Calculated properties

- β-germanium nitride(0001) surface (P6₃/m), 4.6 Å thick film: HSE06@PBE theoretical minimum direct energy gap 1.518 eV
- zinc blende silicon carbide(110) surface, 15.4 Å layer with hydrogen surface passivation: r2SCAN+D4 theoretical minimum direct energy gap 2.068 eV; vs experiment: bulk SiC (3C, F-43m): smallest direct gap 6.0 eV (298 K)
- Bi₂Sb₂Te₅Se (Cm), 2D form, 2L: HSE theoretical minimum direct energy gap 0.739 eV
- ZnCdTe₂ (I-42d): PBE0@PBE theoretical minimum direct energy gap 2.432 eV
- Mg₂CdO₃ (P-3m1): HSE06@PBE theoretical minimum direct energy gap 3.559 eV
- gold(III) oxide(010) surface (Fdd2), 12.8 Å thick film: r²SCAN theoretical minimum direct energy gap 0.495 eV
- ScNbP₂Br₂ (Pm), 2D form, 2L: HSE03 theoretical minimum direct energy gap 1.423 eV
- beta-gallium oxide(100) surface, 17.9 Å thick film: HSE06@PBE theoretical minimum direct energy gap 3.959 eV; vs experiment: bulk Ga2O3 (β, C2/m): smallest direct gap 4.9 eV (ARPES)